| compound | symmetry | case | functional | remark | top optical phonon [cm-1] |
|---|---|---|---|---|---|
| BaSr3Pd | Pm-3m | - | PET-OMat-S (machine-learned potential) | without LO-TO splitting | 121 |
| CuSnBi | No. 186 | - | HISS | without LO-TO splitting | 166 |
| Pt3Au2 | No. 166 | applied [11-20]–[0001] shear of +1.5% | DFT-PBEsol | without LO-TO splitting | 175 |
| ScAgCd2 | No. 225 | biaxial ε∥ = +1.6%, (111) plane | HSEsol | without LO-TO splitting | 219 |